Computed values

MnFe3PtPd (Pmm2) was studied in r²SCAN+rVV10, where its total magnetic moment per atom equals 2.28 Bohr magnetons per atom.

Within TASK, SmLu3S8 (P1) is found to have a total magnetic moment per atom of 0.44 Bohr magnetons per atom.

a LaCoO3(001) slab (Pnma) (film thickness 10.8 Å) was studied in PBEsol, where its total magnetic moment per atom equals 0.25 Bohr magnetons per atom.

Nb5Fe (P4/mmm) was studied in MS0 (remark: doubtful), where its total magnetic moment per atom equals 0.07 Bohr magnetons per atom.